{"formula": "Sb₃GaSe₂S₂Te₂", "sg": "Cm, #8", "xc": "LDA", "volume [Å³ per atom]": 26.4}
{"formula": "In₃PTe₂", "sg": "I4/mmm, #139", "xc": "GGA-PBEsol", "density [g/cm³]": 6.699, "mean distance to the nearest neighbour [Å]": 2.807, "lattice constant a [Å]": 4.163, "lattice constant c [Å]": 18.04, "mean distance from the P site to its 6 nearest neighbours [Å]": 2.845}